r2SCAN, quasi-harmonic to first order predicts that CaTaN2 (R-3m) has a mean linear thermal expansion at 300 K by r2SCAN of 9.5 10⁻⁶/K, a mean linear thermal expansion from 300 to 1000 K by r2SCAN of 10.83 10⁻⁶/K, a mean Grüneisen parameter at 300 K by r2SCAN of 2.14 and a thermal pressure coefficient at 300 K by r2SCAN of 5.89 MPa/K.
r2SCAN, quasi-harmonic to first order predicts that MnPd4 (I4/m, tetragonal) has a mean linear thermal expansion at 300 K by r2SCAN of 12.78 10⁻⁶/K, a mean linear thermal expansion from 300 to 1000 K by r2SCAN of 13.2 10⁻⁶/K, a mean Grüneisen parameter at 300 K by r2SCAN of 2.28 and a thermal pressure coefficient at 300 K by r2SCAN of 6.20 MPa/K.